triclinic Ga4Se3S5 [P1] was studied in MS0, where its electron effective mass equals 0.32 m_0.
tetragonal RbBa2SbO [P4/mmm] was studied in DFT (r2SCAN), where its electron effective mass equals 0.18 m_0.